Simulation summary

Formula; Symmetry; Case; Method; Remark; Zero-field splitting D (spin-spin part only) [MHz]; Size of the zero-field splitting E (spin-spin part only) [MHz]
4H-silicon carbide; No. 186; Ca incorporated on the Si sublattice (CaSi), 4H polytype, charge state 0, S = 1, at the quasi-cubic Si site, approximately Cs symmetry; HSE; "such values missed their lab check; not corrected for spin contamination"; -1907; 515